At the r2SCAN+D3(BJ)-ATM level, InNbS4 (space group P2/c) shows a hole effective mass (harmonic mean over directions) of 0.540 m_e and a largest normal-mode wavenumber at the simulation cell's Brillouin-zone center of 405.0 1/cm.

At the r2SCAN+D3(BJ) level, SnPtS3Se (space group Cm) shows a calculated band gap of 0.70 eV.

According to PET-OMAD-S (machine-learned potential), Sc2Pd3Sn2 (space group R3m) has a bulk modulus B of 111 GPa.

At the HSEsol level, Sc2TiGa (space group P4/mmm) (on the lattice of Sc2HfGa) shows a N(E) within ~0.2 eV of EF of 0.730 states/eV per atom and a mean magnitude of the group velocity on the Fermi surface of 3.901 10⁵ m/s.